{"compound": "methylated a-SiO₂ (SiOCH model) with 2.8 Si-CH₃ and 1.4 OH per nm²", "system": "inhibitor layer of (diethylamino)trimethylsilane (bound by SiMe3(NEt2) + H* → SiC3H9* + C4H11N), 1.45 nm² of surface per supercell", "method": "r²SCAN+rVV10", "remark": "this method missed its lab check on layers' densities and losses; another form might fill its gaps; one patch of a glass that a learned potential made; the slab may have a lower form", "saturation coverage (until sites run out or further molecules gain over 0.5 eV less than the first) [molecules per nm²]": 0.7}